Calculated properties

DFT (r2SCAN) run on monoclinic BeNa2F4 (space group P21/c) finished: elastic constant (C44) = 23.2 GPa, elastic constant (C55) = 20.1 GPa, elastic constant (C66) = 22.4 GPa, elastic constant (C15) = -6.1 GPa, elastic constant (C25) = 4.3 GPa, elastic constant (C35) = -2.4 GPa
DFT (r2SCAN) run on orthorhombic IrCo3 (space group Imm2) finished: elastic constant (C11) = 314 GPa, elastic constant (C12) = 123 GPa, elastic constant (C13) = 228 GPa, elastic constant (C22) = 434 GPa, elastic constant (C23) = 156 GPa, elastic constant (C33) = 396 GPa
DFT (r2SCAN) run on monoclinic ScAg2YS4 (space group P2/m) (remark: elastically unstable) finished: elastic constant (C44) = -1.8 GPa, elastic constant (C55) = 5.6 GPa, elastic constant (C66) = 40.3 GPa, elastic constant (C15) = 4.9 GPa, elastic constant (C25) = 2.8 GPa, elastic constant (C35) = 6.9 GPa
DFT (r2SCAN) run on orthorhombic ZnRuNiTi (space group Pmmm) finished: elastic constant (C44) = 108 GPa, elastic constant (C55) = 125 GPa, elastic constant (C66) = 96.5 GPa
DFT (r2SCAN) run on tetragonal InNb14Ta (space group P4/mmm) finished: elastic constant (C11) = 247 GPa, elastic constant (C12) = 133 GPa, elastic constant (C13) = 132 GPa, elastic constant (C33) = 247 GPa, elastic constant (C44) = 28.5 GPa, elastic constant (C66) = 34.6 GPa
DFT (r2SCAN) run on monoclinic VNaO2F2 (space group P21) finished: elastic constant (C46) = 1.4 GPa
DFT (r2SCAN) run on hexagonal Sn2Al3CrY3 (space group P-62m) finished: elastic constant (C11) = 132 GPa, elastic constant (C12) = 39.8 GPa, elastic constant (C13) = 47.8 GPa, elastic constant (C33) = 155 GPa, elastic constant (C44) = 69.1 GPa
DFT (r2SCAN) run on monoclinic Ga2MgSr2As4 (space group C2/m) finished: elastic constant (C44) = 20.9 GPa, elastic constant (C55) = 19.5 GPa, elastic constant (C66) = 23.1 GPa, elastic constant (C15) = -2.7 GPa, elastic constant (C25) = -1.7 GPa, elastic constant (C35) = 2.1 GPa
DFT (r2SCAN) run on K2Zn(H2P2O7)2·2H2O (space group P-1) finished: elastic constant (C24) = 4.3 GPa, elastic constant (C25) = 2.8 GPa, elastic constant (C26) = -0.5 GPa, elastic constant (C34) = 7.3 GPa, elastic constant (C35) = 4.5 GPa, elastic constant (C36) = 0.8 GPa
DFT (r2SCAN) run on monoclinic ErCuTe2O6Br (space group P21/c) finished: elastic constant (C44) = 27.1 GPa, elastic constant (C55) = 26.9 GPa, elastic constant (C66) = 41.6 GPa, elastic constant (C15) = 7.8 GPa, elastic constant (C25) = -9.5 GPa, elastic constant (C35) = 3.2 GPa
DFT (r2SCAN) run on orthorhombic In2ZnPt2PdHf3 (space group Amm2) finished: elastic constant (C11) = 197 GPa, elastic constant (C12) = 106 GPa, elastic constant (C13) = 121 GPa, elastic constant (C22) = 251 GPa, elastic constant (C23) = 114 GPa, elastic constant (C33) = 256 GPa
DFT (r2SCAN) run on monoclinic TaCaSr2O6 (space group P21/c) finished: elastic constant (C11) = 193 GPa, elastic constant (C12) = 89.0 GPa, elastic constant (C13) = 77.3 GPa, elastic constant (C22) = 187 GPa, elastic constant (C23) = 69.8 GPa, elastic constant (C33) = 196 GPa